First-principles data

Crystal	System	Method	Remark	Isotropic hyperfine coupling constant A_iso of the 29Si nucleus with the most spin density, charge state -1 [MHz]
model 2 of a normal Si-Si bond with 2 extra Cl atoms near the SiO₂/Si(001) interface	Si side of interface 1, d = 1.9 Å	DFT-HSE06	one site in one model; the defect moves or rebonds away from this site; this method missed its lab check	-81.1